Task: estimate the r2SCAN on r2SCAN+rVV10 geometries result for a C atom (in C10H24N3O3W; bonded to N and 3 C; one of 2 alike) of the adsorbed product of the step O-W(NtBu)2(NMe2)* + O3 → O-W(NtBu)2(NMeCH2-OOOH)* (earlier: W(NtBu)2(NMe2)2 binds at O-H and loses NMe2 as HNMe2) on OH-terminated α-cristobalite SiO2(101) bearing 4.9 single Si–OH groups per square nanometer (adsorbed at an areal density of 0.61/nm²) (remark: the product may have lower forms).
Answer: ground-state partial charge on C from Bader analysis 0.42 e, net Bader charge of the core-ionized carbon atom, core-hole charge included -0.70 e, Bader electron gain ΔN of the adsorbate in response to core ionization (overestimates the transferred charge) 0.10 and range of initial-state C 1s core-level shifts among like atoms (max − min) 0.06 eV

Q: What does r2SCAN on r2SCAN+rVV10 geometries give for a C atom (bonded to H, O and 2 C; one of 4 alike) of intact adsorbed Ti(OiPr)4 on amorphous Al2O3 with 7.2 OH per nm² (coverage 0.45 per nm²) (remark: one small patch, and a learned potential made the glass; the surface is metastable, as it has a lower form; a bond of the surface opens)?
A: The ground-state partial charge on C from Bader analysis is 0.52 e, the net Bader charge of the core-ionized carbon atom, core-hole charge included is -0.55 e, the Bader electron gain ΔN of the adsorbate in response to core ionization (overestimates the transferred charge) is 0.10 and the range of initial-state C 1s core-level shifts among like atoms (max − min) is 0.61 eV.

Q: What does r2SCAN on r2SCAN+rVV10 geometries give for a C atom (in CH3; bonded to 3 H, and to 3 Ta of the surface; one of 2 alike) of reacted GaMe3 (split into CH3Ga (on Ta) and 2 × CH3 (on Ta)) on bare Ta(110) (coverage 0.81 per nm²) (remark: other products may be lower)?
A: The ground-state partial charge on C from Bader analysis is -0.73 e, the net Bader charge of the core-ionized carbon atom, core-hole charge included is -1.34 e, the Bader electron gain ΔN of the adsorbate in response to core ionization (overestimates the transferred charge) is 0.59 and the range of initial-state C 1s core-level shifts among like atoms (max − min) is 0.06 eV.

Q: What does r2SCAN on r2SCAN+rVV10 geometries give for a C atom (bonded to 3 H and C; one of 2 alike) of intact adsorbed acetone on fluorinated monoclinic HfO2(-111), with 18.3 F per nm² (coverage 0.76 per nm²) (remark: the surface is metastable, as it has a lower form; a bond of the surface opens)?
A: The ground-state partial charge on C from Bader analysis is -0.09 e, the net Bader charge of the core-ionized carbon atom, core-hole charge included is -1.15 e, the Bader electron gain ΔN of the adsorbate in response to core ionization (overestimates the transferred charge) is 0.10 and the range of initial-state C 1s core-level shifts among like atoms (max − min) is 0.11 eV.